r2SCAN + T-matrix and Boltzmann transport predicts that F$_\text{O}$ in monoclinic HfO$_{2}$ (No. 14) (3-fold O site, q = -1, 1e20 cm⁻³ defects, no phonon-carrier scattering, isotropic average) (remark: this method missed its lab check on dopants that give free carriers; the defect's scattering is probably a little low; the change in the bonds probably reaches beyond the atoms calculated; the host's anharmonic force constants fit less well than usual; sensitive to a small gap between the defect's levels) has a thermal conductivity (lattice part, 200 K) of 16.8 W/m-K, a thermal conductivity (lattice part, 400 K) of 8.50 W/m-K and a thermal conductivity (lattice part, 600 K) of 5.89 W/m-K.